Calculated properties

r²SCAN run on CsMgVO4 [P21/m] finished: distance to the next valence band = 0.03 eV
r²SCAN+rVV10 run on monoclinic In2Mg2RbCl7 [#12] finished: distance to the next valence band = 0.12 eV